Computed values

Crystal	Space group	Case	Functional	Remark	Result
Cd3MgO4	Cmmm	p-type transport	r²SCAN + SOC	The undoped crystal's own electrons and holes change the coefficient by 10 μV/K or more up to 10¹⁸ per cm³ at 600 K and up to 10¹⁹ at 900 K, and the second set's often at heavier doping and lower temperature too. Those values, of which some even have their sign reversed, hang on the gap, and on giving electrons and holes the same relaxation time. r2SCAN usually makes a gap too narrow. HSE06 gives these bands a gap of 1.33 eV	highest power factor over relaxation time (300 K) 54 ×10¹⁰ W/(m K² s); highest power factor over relaxation time (600 K) 110 ×10¹⁰ W/(m K² s); highest power factor over relaxation time (900 K) 150 ×10¹⁰ W/(m K² s)
ZnHgMg2Se4	I-42m	p-type transport	r²SCAN + SOC	-	highest power factor over relaxation time (300 K) 8.4 ×10¹⁰ W/(m K² s); highest power factor over relaxation time (600 K) 29 ×10¹⁰ W/(m K² s); highest power factor over relaxation time (900 K) 50 ×10¹⁰ W/(m K² s)
Al3CuSe5	P1	conduction-band electrons	r²SCAN + SOC	-	highest power factor over relaxation time (with a coefficient of at least 100 microvolt per K, 300 K) 6.4 ×10¹⁰ W/(m K² s)
cristobalite-type boron phosphate	I-4	p-type transport	r²SCAN + SOC	-	highest power factor over relaxation time (300 K) 37 ×10¹⁰ W/(m K² s); highest power factor over relaxation time (600 K) 36 ×10¹⁰ W/(m K² s); highest power factor over relaxation time (900 K) 31 ×10¹⁰ W/(m K² s)